Computed values

compound  space group  theory  remark  heat of formation [eV atom⁻¹]
CdSc₂SiO₆  R3  MACE-MPA-0 (machine-learned potential)  -  -2.8
VSnPt2S8  P3m1  rev-vdW-DF2  -  -0.6
Hf₂FeN  R-3m  DFT-LDA  doubtful: it includes the strain energy of another functional's geometry  -1.1
r-BS  R-3m  SevenNet-l3i5 (machine-learned potential)  doubtful: it includes the strain energy of another functional's geometry  -0.4